Calculated properties

a mean-field microkinetic model on r2SCAN+rVV10//rev-vdW-DF2 (worse than guessing on published processes) run on thermal ALD of Ni on Ni(111) from Ni(EtCp)2, then O2, then CH3OH, doses: 10 Pa for 2 s then 100 Pa for 10 s then 100 Pa for 10 s, with 5 s purges (remark: this model missed its lab check; the model has no sink for the precursor's carbon, so any that stays limits growth; saturation is unsure, as dense layers rebuild the surface) finished: lower limit of the ALD temperature window (scanned from 50 to 400 °C) = 225 °C